At the PBEsol level, Ga2B2P3Sb in R3m (remark: doubtful) shows a CBM effective mass of 0.36 m_e.
At the r2SCAN+SOC level, HfSnO₄ in C2/c, no. 15 (+0.75% biaxial strain in the (100) plane) shows a V/N of 11 A^3/atom.
According to r2SCAN+SOC, MgHgTe2 in Pmn21 has a V/N of 34 A^3/atom.
According to PBEsol, Hf₂TiSb in P4/mmm, no. 123 has a basal-plane Drude plasma energy ħω_p of 3.070 eV, a c-axis Drude plasma frequency of 4.126 eV, a bulk resistivity × MFP, directional mean of 12.11 10⁻¹⁶ Ω m², a basal-plane ρλ of 13.51 10⁻¹⁶ Ω m², a ρ × λ parallel to the c axis of 10.04 10⁻¹⁶ Ω m² and a ν (Hill average) of 0.298.
According to PET-OMat-S (machine-learned potential), In₄GaPAs₄ in Imm2, no. 44 (-1.6% uniaxial strain along [010]) (remark: without LO-TO splitting) has a maximum zone-center phonon frequency (no LO-TO splitting) of 302 cm-1.
According to TM, FePb₂ in I4/mcm, no. 140 has an electronic density of states near the Fermi level (within about 0.2 eV) of 0.627 states/eV per atom, a spin polarization ratio near the Fermi energy of -23.88 % and a largest atomic spin magnetic moment of 2.479 μB.
According to r2SCAN, YLuSbTe in C2/m has a V/N of 29 A^3/atom.
At the HSE06 level, TiTaPtAl₅ in P4/mmm, no. 123 (remark: doubtful: it includes the strain energy of another functional's geometry) shows a ΔHf of -0.4 eV per atom.
According to SevenNet-l3i5 (machine-learned potential), Ag₂Ga₂SeSTe₂ in C2, no. 5 has a ΔHf of -0.4 eV per atom.
At the HISS+SOC level, L12 TaRh3 in Pm-3m shows a calculated Eg of 0.0 eV.
According to r2SCAN+D3(BJ)-ATM, RbKAgNbO₄ in I4̄, no. 82 has a CBM effective mass of 0.65 m_e.
At the LDA level, VMnAl in I4mm (remark: without LO-TO splitting) shows a maximum zone-center phonon frequency (no LO-TO splitting) of 426 cm-1.